First-principles data

third transition state in the aqueous cleavage of the Ge-Ge bond of GeH2F-GeH3 (a cluster model of germanium) by OH⁻, 3 further explicit waters, etchant at 1 mol/L, associative path; at this point: H transfer; B3LYP-D4/C-PCM; distance between the central Ge and the leaving Ge: 4.149 Å; abs(ν_imag): 1360 cm-1
bare Ru(0001) surface, reaction HfCp(NMe2)3 → Hf(C5H5)(NMe2)2* + NMe2* (HfCp(NMe2)3 = (cyclopentadienyl)tris(dimethylamido)hafnium) at a full inhibitor layer of butanal (bound by butanal → C4H7O* + ½ H2; 3.8 per nm²), 1.57 nm² periodic slab, gas held at 10 Pa; transition-state theory on r2SCAN+rVV10 (remark: not checked against measurements; an unconfirmed saddle; the product can fall back, so it assumes a further step that takes 1 s; with estimated vibrations); log10(net TOF / s⁻¹) at 150 °C, without competing reactions: -30.5; log10(net TOF / s⁻¹) at 250 °C, without competing reactions: -28.6; log10(net TOF / s⁻¹) at 350 °C, without competing reactions: -27.3